0.25 ML O(fcc)/Ir(111)-(2×2), surface O atom (bonded to 2 Ir, and to Si of the adsorbate; 0.5 Å above the adsorbate-free surface's top heavy atom) beside reacted SiH4 (split into SiH2 (on Ir and O) and 2 × H (on Ir)), adsorbate coverage of 0.98 per nm²; r2SCAN+rVV10 (remark: other products may be lower); minimum O–Ir bond length 2.16 Å; longest O-Ir bond distance 2.22 Å; O–Si(ads) bond length 1.68 Å